r2SCAN+rVV10 with HSE06 band edges gives P4/mmm Sr2Nb5O9(001) on R-3m AgInO2(01-12) (remark: this method failed a lab check: a barrier's change between two metals on one substrate) an n-type SBH of -0.418 eV and a p-type SBH of 2.04 eV.